DFT (PBEsol) run on UPb2TeO8(001) surface (P21/c), 11.9 Å thick film finished: γ_surf = 0.60 J/m²
rVV10 run on CaFAt (P4/nmm), sheet, layer count 1 finished: calculated VBM–CBM gap = 3.04 eV
PET-OMAD-S+D3(BJ) (machine-learned potential) run on Bi2SSeCl2 (Cm) finished: volume per atom = 26.7 Å³ per atom
r2SCAN meta-GGA run on SiC3O8 (C2) (remark: doubtful) finished: harmonic average of the effective mass of holes over crystal directions = 2.805 m_0